Q: What does r2SCAN+U give for NaPb2MoF8 (P2/m)?
A: The computed band gap is 3.5 eV.